{"compound": "Ti3InB", "space_group": "Pm-3m", "system": "no spin", "method": "r2SCAN", "mass density [g cm⁻³]": 5.55, "crystal binding energy relative to isolated atoms [eV atom⁻¹]": 5.00, "density of states at the Fermi energy [per eV per atom]": 0.678}
{"compound": "YZn5", "space_group": "P6/mmm", "method": "r2SCAN", "mass density [g cm⁻³]": 6.95, "energy above the lowest-energy combination of other phases [meV atom⁻¹]": -5, "crystal binding energy relative to isolated atoms [eV atom⁻¹]": 2.25, "density of states at the Fermi energy [per eV per atom]": 0.29}
{"compound": "Sn4TeSe3", "space_group": "Pm", "method": "r2SCAN+rVV10", "mass density [g cm⁻³]": 6.07, "energy above the lowest-energy combination of other phases [meV atom⁻¹]": 15, "crystal binding energy relative to isolated atoms [eV atom⁻¹]": 3.45}
{"compound": "Cu3Ga3Te4Se2", "space_group": "C2", "method": "r2SCAN+rVV10", "mass density [g cm⁻³]": 5.89, "energy above the lowest-energy combination of other phases [meV atom⁻¹]": 17, "crystal binding energy relative to isolated atoms [eV atom⁻¹]": 3.44}